First-principles data

With PET-OMat-S (machine-learned potential), we obtain for Cu1 Mn1 Si4 Y2 [Amm2] (remark: without LO-TO splitting) an ω$_{max}$(Γ) of 414 cm⁻¹.